Calculated properties

- Ga2GeBi [I-42d], neutral Ge vacancy, 32-atom cell: HSE06 density of states within about 0.4 eV of the Fermi energy 0.448 states/eV per atom
- FeIn7Pt4 [Fd-3m], well-separated dopants: HSE06 density of states within about 0.4 eV of the Fermi energy 0.350 states/eV per atom, cell spin magnetic moment 6.52 μ_B, maximum spin magnetic moment on a single atom 3.593 μ_B
- MnSnSb2O8 [Cmmm], (010) surface, 10.2 Å film: PBEsol+DMFT (remark: not the ground state) highest long-lived on-site d-electron moment in the paramagnetic (PM) phase 4.824 μ_B, max. instantaneous d moment 4.841 μ_B
- NbLi5O5 [C2/c], neutral O monovacancy (site 3 of 3), supercell size: 44 atoms, reference: pure elements: HSE06 (remark: doubtful: it includes the strain energy of another functional's geometry) ΔEf 6.27 eV
- Zn2Cd3Te5(010) [Cm], d_slab = 4.5 Å: PBEsol surface formation energy 0.24 J/m^2
- Zn4Cu2La [I4/mmm]: PBEsol density of states within about 0.4 eV of the Fermi energy 0.306 states/eV per atom
- Bi3Ca3As2PS3 [Cm]: HSE06 K0 54 GPa
- Cu2Pt9Fe [P4/mmm], neutral Pt monovacancy (site 1 of 4), 48-atom supercell: r2SCAN (remark: not the ground state) average nearest-neighbor outward relaxation at the defect site -0.068 Å, largest displacement magnitude among host-lattice atoms 0.078 Å